Calculated properties

## SrPdAg in Imm2, No. 44
PET-OMAD, quasi-harmonic to first order (on a structure that the potential relaxed and DFT didn't) results
orientationally averaged coefficient of linear thermal expansion α at room temperature from a machine-learned interatomic potential: 20.6 ×10⁻⁶ K⁻¹
MLIP-predicted mode-averaged Gruneisen parameter at room temperature: 2.04
axial thermal expansivity along a at room temperature using a machine-learned force field: 16.4 ×10⁻⁶ K⁻¹
MLIP-predicted axial thermal expansion coefficient αb at room temperature: 23.2 ×10⁻⁶ K⁻¹
thermal expansion coefficient along the c axis at room temperature from a machine-learned potential: 22.3 ×10⁻⁶ K⁻¹